DFT results

Crystal, Space group, Case, Theory, Remark, Result
Cu13Au2, P-1, -, AM05, -, DOS near EF (about ±0.4 eV) 0.279 states/eV per atom
Al2NiO4, I41/amd, "Fe incorporated on the Al sublattice (FeAl), 1 in 8", r2SCAN, -, DOS near EF (about ±0.4 eV) 0.055 states/eV per atom; spin polarization near the Fermi level -55.38 %; total spin magnetic moment of the cell 13 μ_B; largest local magnetic moment (spin contribution) 4.110 μ_B
AlTi8S9, Cc, middle pair, PBEsol, -, DOS near EF (about ±0.4 eV) 0.399 states/eV per atom
Y8Si3PTe4, R-3m, "neutral Te-on-Si antisite, 32-atom cell", r2SCAN, -, DOS near EF (about ±0.4 eV) 0.273 states/eV per atom
AlCu7, Fm-3m, "neutral Cu-on-Al antisite defect (CuAl), 32-atom cell", PBEsol, -, DOS near EF (about ±0.4 eV) 0.297 states/eV per atom
Al9CuNi2Pt3, P3m1, "Au incorporated on the Pt sublattice (AuPt) (site 1 of 3), 1 in 9", r2SCAN, -, DOS near EF (about ±0.4 eV) 0.188 states/eV per atom
PtIrGe, F-43m, "Ni incorporated on the Pt sublattice (NiPt), 1 in 8", BEEF-vdW, -, DOS near EF (about ±0.4 eV) 0.384 states/eV per atom
Te3As4, R-3m, "P incorporated on the As sublattice (PAs) (3-fold site), 1 in 16", SOGGA, doubtful, DOS near EF (about ±0.4 eV) 0.232 states/eV per atom
Al2Co, P4/mmm, "neutral Al vacancy (VAl), 24-atom cell", PBEsol, -, DOS near EF (about ±0.4 eV) 0.453 states/eV per atom
Ca4Au3Sb, I4/mmm, "neutral Sb vacancy, 32-atom cell", HISS, -, DOS near EF (about ±0.4 eV) 0.398 states/eV per atom
PbPd2Sc2, P4/mbm, -, LDA, -, DOS near EF (about ±0.4 eV) 0.528 states/eV per atom
La5Si3O, Fmmm, "neutral La vacancy (VLa) (14-fold site), 36-atom cell", HSE06, -, DOS near EF (about ±0.4 eV) 0.543 states/eV per atom
Ni4La2MgGe3, P-4m2, "neutral Ni-on-La antisite defect (NiLa), 30-atom cell", r²SCAN+rVV10, -, DOS near EF (about ±0.4 eV) 0.659 states/eV per atom
AlHf4C2Se, P-6m2, -, PBEsol, -, DOS near EF (about ±0.4 eV) 0.244 states/eV per atom
CoFe5, P4/mmm, "Cu incorporated on the Co sublattice (CuCo), 1 in 4", mBEEF, -, DOS near EF (about ±0.4 eV) 0.686 states/eV per atom; spin polarization near the Fermi level -35.35 %; total spin magnetic moment of the cell 57.24 μ_B; largest local magnetic moment (spin contribution) 2.753 μ_B
Zr2MnZn, P4/mmm, "neutral Mn-on-Zn antisite, 32-atom cell", PBEsol, -, DOS near EF (about ±0.4 eV) 1.006 states/eV per atom